With DFT-r2SCAN, we obtain for L12 TiPt3 (Pm-3m) a mean linear thermal expansion at 300 K in the full quasi-harmonic approximation by r2SCAN of 10.0 10⁻⁶/K and a share of the other modes' expansion at 300 K that stiffening modes cancel, by r2SCAN of 0.0 %.

Calculations on Rb2LuSi4O10F (P21/m) with DFT-r2SCAN yield a mean linear thermal expansion at 300 K in the full quasi-harmonic approximation by r2SCAN of 10.4 10⁻⁶/K, a share of the positive part of the expansion at 300 K that modes with a negative Grüneisen parameter cancel, by r2SCAN of 0.0 % and a mismatch between 17 × 10⁻⁶/K and the mean linear thermal expansion at 300 K by r2SCAN of 7.1 10⁻⁶/K.

Calculations on Cu2Si3P5 (Imm2) with DFT-r2SCAN yield a mean linear thermal expansion at 300 K in the full quasi-harmonic approximation by r2SCAN of 5.4 10⁻⁶/K and a share of the other modes' expansion at 300 K that stiffening modes cancel, by r2SCAN of 8 %.

With DFT-r2SCAN, we obtain for BaTb2CoO5 (Immm) a mean linear thermal expansion at 300 K in the full quasi-harmonic approximation by r2SCAN of 11.7 10⁻⁶/K and a share of the positive part of the expansion at 300 K that modes with a negative Grüneisen parameter cancel, by r2SCAN of 5 %.

Calculations on melilite-type Sr<sub>2</sub>ZnSi<sub>2</sub>O<sub>7</sub> with DFT-r2SCAN yield a mean linear thermal expansion at 300 K in the full quasi-harmonic approximation by r2SCAN of 9.2 10⁻⁶/K and a share of the positive part of the expansion at 300 K that modes with a negative Grüneisen parameter cancel, by r2SCAN of 0.0 %.

Calculations on Ni<sub>3</sub>InN (nickel indium nitride) (Pm-3m, cubic) with r²SCAN, fully quasi-harmonic yield a mean linear thermal expansion at 300 K in the full quasi-harmonic approximation by r2SCAN of 12.1 10⁻⁶/K.

With r²SCAN, fully quasi-harmonic, we obtain for Mg2C (Fm-3m) a mean linear thermal expansion at 300 K in the full quasi-harmonic approximation by r2SCAN of 14.8 10⁻⁶/K.

With r²SCAN, fully quasi-harmonic, we obtain for BaZr(BO<sub>3</sub>)<sub>2</sub> (R-3, rhombohedral) a mean linear thermal expansion at 300 K in the full quasi-harmonic approximation by r2SCAN of 4.8 10⁻⁶/K.

Calculations on Ca2RhH6 (Fm-3m) with DFT-r2SCAN yield a mean linear thermal expansion at 300 K in the full quasi-harmonic approximation by r2SCAN of 19.2 10⁻⁶/K and a share of the positive part of the expansion at 300 K that modes with a negative Grüneisen parameter cancel, by r2SCAN of 0.0 %.

With DFT-r2SCAN, we obtain for zircon-type ScPO<sub>4</sub> (I4<sub>1</sub>/amd, tetragonal) a mean linear thermal expansion at 300 K in the full quasi-harmonic approximation by r2SCAN of 5.9 10⁻⁶/K, a share of the positive part of the expansion at 300 K that modes with a negative Grüneisen parameter cancel, by r2SCAN of 0.0 % and a mismatch between 5 × 10⁻⁶/K and the mean linear thermal expansion from 300 to 1000 K by r2SCAN of 2.1 10⁻⁶/K. In the lab, it shows a linear thermal expansion coefficient of 5.5 10⁻⁶/K (zircon, 293 to 1473 K, average over axes, high-temperature XRD).

Calculations on Na<sub>2</sub>AgP (sodium silver phosphide) (Cmcm, orthorhombic) with r²SCAN, fully quasi-harmonic yield a mean linear thermal expansion at 300 K in the full quasi-harmonic approximation by r2SCAN of 31.5 10⁻⁶/K.

With DFT-r2SCAN, we obtain for Zr<sub>5</sub>Ir<sub>3</sub>N (zirconium iridium nitride) (P6<sub>3</sub>/mcm, hexagonal) a mean linear thermal expansion at 300 K in the full quasi-harmonic approximation by r2SCAN of 10.0 10⁻⁶/K and a share of the positive part of the expansion at 300 K that modes with a negative Grüneisen parameter cancel, by r2SCAN of 0.0 %.

With DFT-r2SCAN, we obtain for the Pr-Ni compound PrNi<sub>5</sub> (P6/mmm, hexagonal) a mean linear thermal expansion at 300 K in the full quasi-harmonic approximation by r2SCAN of 11.7 10⁻⁶/K and a share of the positive part of the expansion at 300 K that modes with a negative Grüneisen parameter cancel, by r2SCAN of 0.0 %.

With DFT-r2SCAN, we obtain for LuCoC2 (Amm2) a mean linear thermal expansion at 300 K in the full quasi-harmonic approximation by r2SCAN of 7.5 10⁻⁶/K and a share of the positive part of the expansion at 300 K that modes with a negative Grüneisen parameter cancel, by r2SCAN of 0.0 %.

Calculations on Ho2CrO6 (C2/c) with DFT-r2SCAN yield a mean linear thermal expansion at 300 K in the full quasi-harmonic approximation by r2SCAN of 13.5 10⁻⁶/K and a share of the positive part of the expansion at 300 K that modes with a negative Grüneisen parameter cancel, by r2SCAN of 0.0 %.

With DFT-r2SCAN, we obtain for Sr<sub>2</sub>FeSi<sub>2</sub>O<sub>7</sub> (P-42<sub>1</sub>m, tetragonal) a mean linear thermal expansion at 300 K in the full quasi-harmonic approximation by r2SCAN of 8.8 10⁻⁶/K and a share of the positive part of the expansion at 300 K that modes with a negative Grüneisen parameter cancel, by r2SCAN of 4 %.

With r²SCAN, fully quasi-harmonic, we obtain for TcSb (technetium antimonide) (P6<sub>3</sub>/mmc, hexagonal) a mean linear thermal expansion at 300 K in the full quasi-harmonic approximation by r2SCAN of 8.1 10⁻⁶/K.

Calculations on corundum-type Ti<sub>2</sub>O<sub>3</sub> (R-3c, rhombohedral) with r²SCAN+rVV10, fully quasi-harmonic yield a mean linear thermal expansion at 300 K in the full quasi-harmonic approximation by r2SCAN of 5.9 10⁻⁶/K. In the lab, it shows a linear thermal expansion coefficient of -5.8 10⁻⁶/K (along a, 283 to 333 K).

With DFT-r2SCAN, we obtain for Y<sub>3</sub>Cu<sub>3</sub>Sb<sub>4</sub> (yttrium copper antimonide) (I-43d, cubic) a mean linear thermal expansion at 300 K in the full quasi-harmonic approximation by r2SCAN of 15.3 10⁻⁶/K and a share of the other modes' expansion at 300 K that stiffening modes cancel, by r2SCAN of 0.0 %.

Calculations on AlGe<sub>3</sub>Si<sub>6</sub> (I-4m2, tetragonal) with r²SCAN, fully quasi-harmonic yield a mean linear thermal expansion at 300 K in the full quasi-harmonic approximation by r2SCAN of 3.4 10⁻⁶/K.

With DFT-r2SCAN, we obtain for the Er-Ga compound ErGa<sub>3</sub> (Pm-3m, cubic) a mean linear thermal expansion at 300 K in the full quasi-harmonic approximation by r2SCAN of 20.4 10⁻⁶/K, a share of the positive part of the expansion at 300 K that modes with a negative Grüneisen parameter cancel, by r2SCAN of 0.0 % and an adiabatic warming under pressure at 300 K by r2SCAN of 7.4 K/GPa.

With DFT-r2SCAN, we obtain for half-Heusler YNiSb a mean linear thermal expansion at 300 K in the full quasi-harmonic approximation by r2SCAN of 11.8 10⁻⁶/K and a share of the other modes' expansion at 300 K that stiffening modes cancel, by r2SCAN of 0.0 %.

With r²SCAN+rVV10, fully quasi-harmonic, we obtain for ZrGe (zirconium germanide) (Fm-3m, cubic) a mean linear thermal expansion at 300 K in the full quasi-harmonic approximation by r2SCAN of 7.7 10⁻⁶/K.

With DFT-r2SCAN, we obtain for SmNbO<sub>4</sub> (samarium niobium oxide) (P2/c, monoclinic) a mean linear thermal expansion at 300 K in the full quasi-harmonic approximation by r2SCAN of 7.4 10⁻⁶/K and a share of the positive part of the expansion at 300 K that modes with a negative Grüneisen parameter cancel, by r2SCAN of 0.0 %.

Calculations on the Ca-Ir-Al compound Ca<sub>2</sub>Ir<sub>3</sub>Al<sub>9</sub> (Cmcm, orthorhombic) with DFT-r2SCAN yield a mean linear thermal expansion at 300 K in the full quasi-harmonic approximation by r2SCAN of 9.6 10⁻⁶/K and a share of the positive part of the expansion at 300 K that modes with a negative Grüneisen parameter cancel, by r2SCAN of 0.0 %.

Calculations on marcasite RuP<sub>2</sub> with r²SCAN, fully quasi-harmonic yield a mean linear thermal expansion at 300 K in the full quasi-harmonic approximation by r2SCAN of 5.2 10⁻⁶/K.

Calculations on YZn<sub>4</sub>Al<sub>4</sub>P<sub>8</sub> (yttrium zinc aluminum phosphide) (P-3m1, trigonal) with DFT-r2SCAN yield a mean linear thermal expansion at 300 K in the full quasi-harmonic approximation by r2SCAN of 7.0 10⁻⁶/K and a share of the other modes' expansion at 300 K that stiffening modes cancel, by r2SCAN of 13 %.

With r²SCAN, fully quasi-harmonic, we obtain for ordered Hf<sub>0.5</sub>Ti<sub>0.5</sub>Re (Fm-3m, cubic) a mean linear thermal expansion at 300 K in the full quasi-harmonic approximation by r2SCAN of 6.7 10⁻⁶/K.

With r²SCAN, fully quasi-harmonic, we obtain for LaBN<sub>2</sub> (R-3m, rhombohedral) a mean linear thermal expansion at 300 K in the full quasi-harmonic approximation by r2SCAN of 5.3 10⁻⁶/K.

Calculations on Na<sub>3</sub>InP<sub>2</sub> (sodium indium phosphide) (P2<sub>1</sub>/c, monoclinic) with DFT-r2SCAN yield a mean linear thermal expansion at 300 K in the full quasi-harmonic approximation by r2SCAN of 25.2 10⁻⁶/K, a share of the positive part of the expansion at 300 K that modes with a negative Grüneisen parameter cancel, by r2SCAN of 0.0 % and a product of Young's modulus and the square of r2SCAN's mean linear expansion at 300 K of 28.0 J/(m³ K²).

With r²SCAN+rVV10, we obtain for EuTe<sub>2</sub> (europium telluride) (P4/nmm, tetragonal) a mean linear thermal expansion at 300 K in the full quasi-harmonic approximation by r2SCAN of 23.9 10⁻⁶/K, a share of the positive part of the expansion at 300 K that modes with a negative Grüneisen parameter cancel, by r2SCAN of 0.0 % and an adiabatic warming under pressure at 300 K by r2SCAN with dispersion forces of 13.2 K/GPa.

Calculations on Y<sub>2</sub>S<sub>3</sub> (yttrium sulfide) (R-3c, rhombohedral) with r²SCAN, fully quasi-harmonic yield a mean linear thermal expansion at 300 K in the full quasi-harmonic approximation by r2SCAN of 6.7 10⁻⁶/K.